First-principles data

[r2SCAN+rVV10] SrSn2Cl6·5H2O (C2/c): elastic tensor component C44 = 10.5 GPa, elastic tensor component C55 = 9.5 GPa, elastic tensor component C66 = 10.0 GPa, elastic tensor component C15 = 3.5 GPa, elastic tensor component C25 = 0.9 GPa, elastic tensor component C35 = -0.2 GPa